Calculated properties

AlNiCoNb (F-43m) (uniaxially strained by +2% along [111], zero transverse strain) was studied in optB88-vdW, where its density of electronic states g(E) within roughly 0.2 eV on either side of the Fermi level equals 0.993 states/eV per atom, its ⟨vF⟩ equals 2.161 10⁵ m/s, its spin polarisation near the Fermi level equals -27.01 % and its highest spin moment of any atom equals 0.585 μB.